DFT results

## ferroelectric lithium metaniobate, neutral F at an interstitial site, 40-atom supercell
evGW@r²SCAN results
theoretical E_LUMO − E_HOMO: 3.392 eV

## Mo2STe7W2 (P1), neutral native Mo interstitial, 24-atom supercell
HSE06 results
remark: doubtful: the moment doesn't fit the electron count, so bands are partly filled on this k-mesh
theoretical E_LUMO − E_HOMO: 0.000 eV
total magnetization of the cell: 1 μ_B
largest single-site spin moment (m_max): 0.715 μ_B

## Ge7Si6Sn3 (R3m), neutral native Ge interstitial, 48-atom supercell
LDA results
theoretical E_LUMO − E_HOMO: 0.000 eV

## magnesium tetraboride (Pnma), substitutional Cr impurity at the Mg site, sublattice concentration 1/8
r2SCAN results
remark: doubtful: the moment doesn't fit the electron count, so bands are partly filled on this k-mesh
theoretical E_LUMO − E_HOMO: 0.000 eV